Task: estimate the r²SCAN result for Zr$_{8}$C$_{4}$O$_{3}$ (R$\bar{3}$m, no. 166).
Answer: bulk modulus 195 GPa

Task: estimate the r2SCAN+U result for MnCa$_{2}$F$_{6}$ (I4/mmm, no. 139).
Answer: bulk modulus 97 GPa

Task: estimate the r²SCAN result for GaNi$_{15}$Cr$_{4}$ (P4/mmm, no. 123).
Answer: bulk modulus 196 GPa

Q: What does r²SCAN give for Ga$_{15}$Cu$_{32}$Sc$_{16}$As (Im$\bar{3}$m, no. 229)?
A: The bulk modulus is 119 GPa.

Q: What does r²SCAN give for trinickel boride (Pnma, no. 62)?
A: The bulk modulus is 251 GPa.

Task: estimate the r²SCAN result for AlPt$_{2}$CaSi (P4/nmm, no. 129).
Answer: bulk modulus 126 GPa

Q: What does r²SCAN give for Ru5Rh7 (Cmmm)?
A: The bulk modulus is 305 GPa.

Q: What does r²SCAN give for Ga$_{2}$Pd$_{3}$Mg (P$\bar{3}$m1, no. 164)?
A: The bulk modulus is 139 GPa.